DFT results

With PBE0-D3(BJ)/SMD//B3LYP-D4, we obtain for the wet-etch step cleaving the Si-H bond of SiH2(GeH3)-H (SiGe cluster model) with F⁻ and NH4⁺ in water (associative mechanism, 3 additional explicit waters, preformed etchant complex at 1 mol/L) (remark: this method missed its lab check) a Δ‡G at 25 °C (greatest increase from the reactants or any preceding local minimum) of 89.6 kJ mol⁻¹ and a common logarithm of the transition-state theory (TST) rate per bond per second with 1 molar pre-associated etchant at 25 °C of -2.9. Calculations on the aqueous cleavage of the Si-Ge bond of Si(OH)-Ge at a corner of a ten-atom cage cut from silicon and capped with H, as on a (111) face, with Si elsewhere (a cluster model of SiGe) by OH⁻ (direct mechanism with no adduct intermediate, 3 additional explicit waters, etchant concentration 1 mol/L) with r2SCAN-D4/SMD//B3LYP-D4 (remark: this method missed its lab check; ωB97M-V's barriers for Ge and SiGe are far above those from measured etch rates) yield a Δ‡G at 25 °C (greatest increase from the reactants or any preceding local minimum) of 64.0 kJ mol⁻¹ and a base-10 logarithm of the per-bond Eyring rate in s⁻¹ at 25 °C and an etchant concentration of 1 mol L⁻¹ of 1.6. Calculations on the aqueous-phase H2O2 oxidation of the SiH2(SiH3)-SiH3 cluster model of Si at its Si-Si bond (reactants plus 6 explicit H2O, etchant conc. 1 M, multistep oxidative route) with LC-ωPBE-D3(BJ)/SMD//B3LYP-D4 (remark: this method missed its lab check) yield a Δ‡G at 25 °C (greatest increase from the reactants or any preceding local minimum) of 144.3 kJ mol⁻¹ and a base-10 logarithm of the per-bond Eyring rate in s⁻¹ at 25 °C and an etchant concentration of 1 mol L⁻¹ of -12.5. With LC-ωPBE-D3(BJ)/SMD//B3LYP-D4, we obtain for Ge-Ge bond cleavage in GeH(OH)2-GeH3 (a cluster model of germanium) by NH2O⁻ in aqueous solution (3 added explicit waters, c(etchant) = 1 mol/L, along the associative path) (remark: this method missed its lab check; ωB97M-V's barriers for Ge and SiGe are far above those from measured etch rates) a Δ‡G at 25 °C (greatest increase from the reactants or any preceding local minimum) of 85.8 kJ mol⁻¹ and a base-10 logarithm of the per-bond Eyring rate in s⁻¹ at 25 °C and an etchant concentration of 1 mol L⁻¹ of -2.2. Calculations on aqueous-phase scission of the zirconium–oxygen bond in Zr(OH)3-OZr(OH)3 (a molecular model for ZrO2) by the F⁻ ion (etchant at 1 mol/L, no additional explicit waters, path with prior binding of the new group to the metal) with ωB97M-V/SMD//B3LYP-D4 (remark: this method missed its lab check; the metal has fewer neighbors than in many solids, so may react far more easily than its film; the metal may hold too few waters; with so few waters the barrier may be far off; ωB97M-V's barriers on metals are below measured ones; forms with a further bridge, which can be much lower, were left out) yield a Δ‡G at 25 °C (greatest increase from the reactants or any preceding local minimum) of 96.4 kJ mol⁻¹ and a base-10 logarithm of the per-bond Eyring rate in s⁻¹ at 25 °C and an etchant concentration of 1 mol L⁻¹ of -4.1. With ωB97M-V/C-PCM//B3LYP-D4, we obtain for the cleavage of the SiH-Si bond beneath the dimer of the H-capped Si9 cage model of Si(100) by HF2⁻ in water (3 extra explicit H2O, [etchant] = 1 M, associative alternative to the lowest pathway found) (remark: this method missed its lab check; rough, as a constrained structure stands in for a saddle) a Δ‡G at 25 °C (greatest increase from the reactants or any preceding local minimum) of 110.9 kJ mol⁻¹. Calculations on the reaction SiF3-SiH2PH2 + OH⁻ in water that cleaves the Si-Si bond (cluster model of P-doped silicon) (3 added explicit waters, c(etchant) = 1 mol/L, along the associative path) with PBE0-D3(BJ)/SMD//B3LYP-D4 (remark: this method missed its lab check) yield a Δ‡G at 25 °C (greatest increase from the reactants or any preceding local minimum) of 67.3 kJ mol⁻¹ and a base-10 logarithm of the per-bond Eyring rate in s⁻¹ at 25 °C and an etchant concentration of 1 mol L⁻¹ of 1.0. With PBE0-D3(BJ)/SMD//B3LYP-D4, we obtain for the wet-etch step in which HF and H3O⁺ in water jointly break the Mo-O bond of the MoO3 cluster model MoO2(OH)-OMoO2OH (microsolvated by 3 additional H2O, c(preassociated etchant) = 1 mol/L, entering ligand first adds to the metal center) (remark: this method missed its lab check; rough, as its top isn't a saddle; the metal has fewer neighbors than in many solids, so may react far more easily than its film; the metal may hold too few waters; ωB97M-V's barriers on metals are below measured ones; forms with a further bridge, which can be much lower, were left out) a Δ‡G at 25 °C (greatest increase from the reactants or any preceding local minimum) of 43.4 kJ mol⁻¹ and a common logarithm of the transition-state theory (TST) rate per bond per second with 1 molar pre-associated etchant at 25 °C of 5.2. With PBE0-D3(BJ)/SMD//B3LYP-D4, we obtain for the reaction of Si(NH2)(OH)2-NHSiH3 (Si3N4 cluster model) with two HF in water to break the Si–N bond (associative mechanism, 3 additional explicit waters, preformed etchant complex at 1 mol/L) (remark: this method missed its lab check; probably overstates the barrier, as another protonated group would leave first; ωB97M-V's Si-N barriers are far below those from measured etch rates) a Δ‡G at 25 °C (greatest increase from the reactants or any preceding local minimum) of 28.3 kJ mol⁻¹ and a common logarithm of the transition-state theory (TST) rate per bond per second with 1 molar pre-associated etchant at 25 °C of 7.8. Calculations on Sc–N bond scission in ScCl2(H2O)-NHSc(OH)2(H2O), a molecular model of ScN, via acidic hydrolysis with H3O⁺ in water (reactants plus 3 explicit H2O, etchant conc. 1 M, hydrolysis route) with r2SCAN-D4/SMD//B3LYP-D4 (remark: this method missed its lab check; the metal has fewer neighbors than in many solids, so may react far more easily than its film; the metal may hold too few waters; ωB97M-V's barriers on metals are below measured ones; forms with a further bridge, which can be much lower, were left out) yield a Δ‡G at 25 °C (greatest increase from the reactants or any preceding local minimum) of 56.3 kJ mol⁻¹ and a base-10 logarithm of the per-bond Eyring rate in s⁻¹ at 25 °C and an etchant concentration of 1 mol L⁻¹ of 2.9. With ωB97M-V/C-PCM//B3LYP-D4, we obtain for the aqueous cleavage of the Si-O bond of Si(OSiH3)3-OH (a cluster model of SiO2) by OH⁻ with N(CH3)4⁺ (3 further explicit waters, etchant at 1 mol/L, its parts already together, associative path) (remark: this method missed its lab check) a Δ‡G at 25 °C (greatest increase from the reactants or any preceding local minimum) of 67.2 kJ mol⁻¹ and a common logarithm of the transition-state theory (TST) rate per bond per second with 1 molar pre-associated etchant at 25 °C of 1.0. Calculations on the wet-etch step in which aqueous H3O⁺ hydrolyzes the Si-C bond of a Si(OH)3-CH2Si(OH)3 cluster representing SiC or SiCO (reactants plus 3 explicit H2O, etchant conc. 1 M, dissociative mechanism) with ωB97M-V/C-PCM//B3LYP-D4 (remark: this method missed its lab check; probably too high, as the hydronium must stay beside the bond) yield a Δ‡G at 25 °C (greatest increase from the reactants or any preceding local minimum) of 166.7 kJ mol⁻¹ and a base-10 logarithm of the per-bond Eyring rate in s⁻¹ at 25 °C and an etchant concentration of 1 mol L⁻¹ of -16.4.